Calculated properties

| Compound | Case | Functional | Remark | Result |
|---|---|---|---|---|
| Ru(0001) with a quarter monolayer of atomic oxygen adsorbed at hcp hollows in a (2×2) arrangement | C atom (in CH3O3S; bonded to 3 H and S) of reacted MeSO3H (split into CH3O3S (on Ru) and H (on O)), at a coverage of 0.99/nm² | r2SCAN ΔSCF on r2SCAN+rVV10 geometries | not checked against measurements; other products may be lower; the hole is probably overscreened in this small cell | core-level C 1s binding-energy shift (relative to C bonded to 3 H and S in gaseous MeSO3H, after adding the adsorbate-free surface's work function) -0.47 eV; final-state (screening) part of the C 1s shift (relative to C bonded to 3 H and S in gaseous MeSO3H, after adding the adsorbate-free surface's work function) -1.67 eV |
| amorphous SiO2 with a surface OH density of 4.1 nm⁻² | C atom (in a molecule with no bond to the surface; bonded to 3 H and O; one of 3 alike) of intact adsorbed Si(nPr)(OMe)3, at a coverage of 0.69/nm² | r2SCAN ΔSCF on r2SCAN+rVV10 geometries | not checked against measurements; one small patch, and a learned potential made the glass; the surface is metastable, as it has a lower form | core-level C 1s binding-energy shift (relative to C bonded to 3 H and O in gaseous Si(nPr)(OMe)3) -0.16 eV; initial-state part of the C 1s shift (relative to C bonded to 3 H and O in gaseous Si(nPr)(OMe)3) 0.47 eV; final-state (screening) part of the C 1s shift (relative to C bonded to 3 H and O in gaseous Si(nPr)(OMe)3) -0.63 eV |
| bare Mo(110) | C atom (bonded to H and 2 C, and to Mo of the surface) of intact adsorbed acetylacetone (enol), coverage 0.89 per nm² | PBEsol ΔSCF on r2SCAN+rVV10 geometries | not checked against measurements | core-level C 1s binding-energy shift (relative to C bonded to H and 2 C in gaseous Hacac, after adding the adsorbate-free surface's work function) -1.22 eV |
| amorphous HfO2 with a surface OH density of 6.7 nm⁻² | C atom (bonded to 3 H and Al; 0.3 Å below the adsorbate-free surface's top heavy atom) of intact adsorbed AlMe2(OiPr), at a coverage of 0.84/nm² | HSE06 ΔSCF on r2SCAN+rVV10 geometries | not checked against measurements; one small patch, and a learned potential made the glass | C 1s BE shift from the gas-phase DMAI value for C with bonds to 3 H and Al -2.35 eV |
| bare, unpassivated (0001) surface of the α polymorph of Al2O3 | C atom (in C8H24N4Ta; bonded to 3 H and N; one of 8 alike) of reacted Ta(NMe2)5 (split into C8H24N4Ta (on Al and O) and C2H6N (on Al)), at a coverage of 0.73/nm² | r2SCAN ΔSCF on r2SCAN+rVV10 geometries | not checked against measurements; other products may be lower | core-level C 1s binding-energy shift (relative to C bonded to 3 H and N in gaseous Ta(NMe2)5) 0.32 eV; initial-state part of the C 1s shift (relative to C bonded to 3 H and N in gaseous Ta(NMe2)5) 1.21 eV; final-state (screening) part of the C 1s shift (relative to C bonded to 3 H and N in gaseous Ta(NMe2)5) -0.89 eV |
| bare Si(100), with buckled dimers (p(2×2)) | C atom (bonded to 3 H and N; one of 8 alike) of intact adsorbed Zr(NMe2)4, coverage 0.85 per nm² | r2SCAN ΔSCF on r2SCAN+rVV10 geometries | not checked against measurements | C 1s XPS chemical shift referenced to carbon bonded to 3 H and N in gaseous tetrakis(dimethylamido)zirconium(IV) 0.15 eV; initial-state effect on the C 1s XPS shift from C bound to 3 H and N in the free Zr(NMe2)4 molecule 1.53 eV; final-state (screening) part of the C 1s shift (relative to C bonded to 3 H and N in gaseous Zr(NMe2)4) -1.38 eV |